We ran PBEsol on orthorhombic CoNiPtSi₆ [Imm2] and found that its mean bond length at the Pt site for 8-fold coordination is 2.467 Å.